Simulation summary

Within GGA-PBEsol, tetragonal YPd₅Ge (space group P4/mmm) is found to have a density of states within about 0.2 eV of the Fermi energy of 0.153 states/eV per atom, a Voigt–Reuss–Hill shear modulus of 61.43 GPa, an aggregate Young's modulus Y (VRH) of 162.9 GPa, an elastic stiffness constant C11 of 218.8 GPa, an elastic stiffness constant C12 of 137.3 GPa and an elastic stiffness constant C13 of 113.7 GPa.

orthorhombic La₂NiGa (space group Amm2) was studied in GGA-PBEsol, where its density of states within about 0.2 eV of the Fermi energy equals 1.013 states/eV per atom, its Fermi velocity averaged over the Fermi surface equals 2.719 10⁵ m/s, its Drude ħω_p (rms average over x, y and z) equals 3.399 eV and its orientation-averaged ρλ product equals 14.60 10⁻¹⁶ Ω m².

LiPd2Sn (space group Fm-3m) was studied in BEEF-vdW, where its density of states within about 0.2 eV of the Fermi energy equals 0.410 states/eV per atom and its Fermi velocity averaged over the Fermi surface equals 8.561 10⁵ m/s.

Within r²SCAN, BaPtBiO6 (space group P312) (+1% uniaxial strain along [11-20]) is found to have a density of states within about 0.2 eV of the Fermi energy of 0.870 states/eV per atom, an E_strained − E_unstrained of 0.449 meV per atom and a σ_uniaxial (tensile > 0) of 0.916 GPa.

rhombohedral Hf₂CrMn₃ (space group R3̄m) (+1.5% axial strain in the [11̄00] direction) was studied in TASK, where its density of states within about 0.2 eV of the Fermi energy equals 0.877 states/eV per atom, its spin polarisation of the electronic states near the Fermi level equals -18.80 % and its largest single-site spin moment (m_max) equals 3.444 μB.

triclinic LaNiO₄ (space group P1̄) was studied in GGA-PBEsol, where its density of states within about 0.2 eV of the Fermi energy equals 0.520 states/eV per atom, its spin polarisation of the electronic states near the Fermi level equals -78.67 % and its largest single-site spin moment (m_max) equals 0.517 μB.

orthorhombic La₂PtCu (space group Amm2) was studied in GGA-PBEsol, where its density of states within about 0.2 eV of the Fermi energy equals 0.952 states/eV per atom and its Fermi velocity averaged over the Fermi surface equals 3.483 10⁵ m/s.

monoclinic CaZn₂Ge₂ (space group C2/m) was studied in HSE12s, where its density of states within about 0.2 eV of the Fermi energy equals 0.117 states/eV per atom.